Within HSE06 hybrid DFT, Ga4N2PSb (Pmm2) is found to have a near-Fermi-level density of states (DOS, window half-width ≈ 0.4 eV) of 0.110 states/eV per atom.

Within rev-vdW-DF2, gallium at the tin position (Ga_Sn) (next to 3 Ge and 1 Sn) in Sn5SiGe6 (P1) (1-in-10 replacement) is found to have a near-Fermi-level density of states (DOS, window half-width ≈ 0.4 eV) of 0.166 states/eV per atom.

Within DFT (PBEsol), GdNiP (P63/mmc) is found to have a near-Fermi-level density of states (DOS, window half-width ≈ 0.4 eV) of 0.486 states/eV per atom, a spin polarization near E_F of 9.75 % and a highest spin magnetic moment among all atomic sites of 7.021 μ_B.

Rhenium at the indium position (Re_In) in indium monobismuthide (P4/nmm) (1-in-16 replacement) was studied in DFT (PBEsol), where its near-Fermi-level density of states (DOS, window half-width ≈ 0.4 eV) equals 0.423 states/eV per atom.